First-principles data

With DFT (r2SCAN), we obtain for MoW (#38) a N(E) within ~0.2 eV of E$_{F}$ of 0.501 states/eV per atom. With PBEsol+D3(BJ), we obtain for SnCd$_{2}$GePSb$_{3}$ (#1) (remark: doubtful: it includes the strain energy of another functional's geometry) a formation energy per atom of 0.1 eV/atom. With r2SCAN+SOC, we obtain for Cd on the Al site (site 2 of 2) in Al$_{2}$InB$_{2}$As$_{5}$ (#8) (1/6 substitution) a ΔE$_{sub}$ of 1.6 eV. With r2SCAN+SOC, we obtain for the (010) surface of Rh$_{5}$RuY$_{6}$ (#65) (d$_{slab}$ = 7.2 Å) a N(E) within ~0.2 eV of E$_{F}$ of 0.630 states/eV per atom.